{"formula": "wurtzite GaN with Zn on 16.7% of the cation sites and Ta on 8.33% of the cation sites", "case": "stress-free, one quasi-random Ga36Zn8Ta4N48 cell", "xc": "r²SCAN", "remark": "the same calculation in r2SCAN+rVV10 missed its lab check", "optical dielectric constant normal to the c-axis": 5.78, "εzz^∞ (z ∥ c)": 5.99}
{"formula": "wurtzite Al₀.₇₅Sc₀.₂₅N doped with Si (18.8% of cation sites), charge-compensated by cation vacancies (6.25% of cation sites)", "case": "stress-free, one quasi-random Al24Sc12Si9N48 cell", "xc": "GGA-PBEsol", "remark": "the same calculation in r2SCAN+rVV10 missed its lab check", "optical dielectric constant normal to the c-axis": 5.29, "εzz^∞ (z ∥ c)": 5.58}
{"formula": "wurtzite GaN alloyed with Li and Hf at 12.5% and 25% of the cation sites, respectively", "case": "stress-free, one quasi-random Ga30Hf12Li6N48 cell", "xc": "r²SCAN", "remark": "the same calculation in r2SCAN+rVV10 missed its lab check", "optical dielectric constant normal to the c-axis": 5.71, "εzz^∞ (z ∥ c)": 6.01}
{"formula": "wurtzite Al0.67Sc0.33N with Ga on 25% of the cation sites", "case": "stress-free, one quasi-random Al20Sc16Ga12N48 cell", "xc": "r2SCAN+rVV10", "remark": "this method missed its lab check", "optical dielectric constant normal to the c-axis": 5.25, "εzz^∞ (z ∥ c)": 5.47}